Calculated properties

chalcopyrite magnesium germanium phosphide by r²SCAN with spin-orbit coupling → relative weight of the Rashba component in the r2SCAN conduction-band-edge spin texture 0.00 %, r²SCAN single-axis weight of the spin polarisation at the bottom of the conduction band 50 %, overall single-axis fraction of the CBM spin texture (r2SCAN) 50 %, valley splitting at the valence band maximum (r2SCAN) 0.000 meV
HgCdBe2S4 (I-42m) by r²SCAN with spin-orbit coupling → relative weight of the Rashba component in the r2SCAN conduction-band-edge spin texture 0.00 %, r²SCAN single-axis weight of the spin polarisation at the bottom of the conduction band 50 %, overall single-axis fraction of the CBM spin texture (r2SCAN) 50 %, valley splitting at the valence band maximum (r2SCAN) 0.000 meV
Sb2S3 (antimony trisulfide) (Pnma) by r²SCAN with spin-orbit coupling → relative weight of the Rashba component in the r2SCAN conduction-band-edge spin texture 0.00 %, valley splitting at the valence band maximum (r2SCAN) 0.000 meV